Simulation summary

formula  symmetry  functional  average distance between Ru and its 8 nearest neighbours [Å]
Co2NiRuSi8  Pmm2, No. 25  GGA-PBE  2.438